formula, space group, system, functional, remark, result
rhombohedral ZrHf4C4N, "R3m, #160", "Sn_{Zr} defect, sublattice concentration 1/4", hybrid DFT (HSE06), -, DOS near EF (about ±0.4 eV) 0.117 states/eV per atom
tetragonal AgRhTi4, "P4/mmm, #123", -, SevenNet-0 (machine-learned potential), -, mean atomic volume 16.6 Å^3/atom
orthorhombic ordered Mg0.5Cd0.5O, "Pmmn, #59", -, r²SCAN+D3(BJ), -, mean atomic volume 11.1 Å^3/atom
tetragonal RuHf2Si2, "P4/mbm, #127", "(1 0 0) facet, t_film = 15.6 Å", DFT-PBEsol, -, DOS near EF (about ±0.2 eV) 0.530 states/eV per atom
trigonal GeSi2, "P-3m1, #164", "Sb_{Ge} defect (next to 4 Ge), sublattice concentration 1/16", WC, doubtful: it includes the strain energy of another functional's geometry, substitution energy E_sub 0.82 eV
antifluorite Mg2Ge, "Fm-3m, #225", "Hf_{Mg} defect, sublattice concentration 1/16", LDA+SOC, doubtful, net μ_spin per cell 0.224 μB; largest local magnetic moment (spin contribution) 0.037 μB
tetragonal Mo2TaTi, "P4/mmm, #123", -, mBEEF, -, DOS near EF (about ±0.4 eV) 1.188 states/eV per atom
tetragonal Ag5F4Br, "I4/m, #87", "(1 0 0) facet, t_film = 3.9 Å", HSEsol, -, E_vac − E_CBM 3.92 eV
hexagonal PtY2As2, "P6_3mc, #186", -, DFT-PBEsol, -, K0 94 GPa
monoclinic Ga4InNAs4, "Cm, #8", -, DFT-PBEsol, -, modulus of rigidity (Hill average) 40.66 GPa; Hill Young's modulus EH 103.2 GPa; VRH Poisson's ratio 0.269; empirically estimated Vickers hardness 6.140 GPa; longitudinal sound velocity vl (polycrystalline) 4.770 km s⁻¹; transverse sound velocity vt of the polycrystalline aggregate 2.683 km s⁻¹
tetragonal ZnYMgCa, "P4mm, #99", "(1 1 0) facet, t_film = 10.1 Å", DFT-PBEsol, -, WF 3.20 eV
trigonal Lu4Ag3LiTe8, "P-3m1, #164", -, hybrid DFT (HSE06), doubtful: the cell may not be fully relaxed, crystal density 7.672 g/cm³; average nearest-neighbor distance ⟨dNN⟩ 3.018 angstrom; unit cell dimension a 8.546 angstrom; length of lattice vector c 7.019 angstrom; average distance from Li to its 6 nearest neighbors 3.008 angstrom; average distance from Ag to its 6 nearest neighbors 3.029 angstrom